Compound & Case & Functional & Remark & Binding energy offset of the hafnium 4f7/2 photoemission peak from the substrate's own peak [eV] \\
\hline
HfO$_2$($\bar{1}$11) (monoclinic, clean surface) & surface Hf atom (bonded to 6 O, and to Xe of the adsorbate; 1.2 Å below the adsorbate-free surface's top heavy atom) beside reacted XeF2 (split into Xe (on Hf) and 2 × F (on Hf)), coverage 0.76 per nm² & PBEsol ΔSCF on r²SCAN+rVV10 geometries & its lab check passed, but had no case like this; other products may be lower; less sure for a transition metal in a compound & 0.18 \\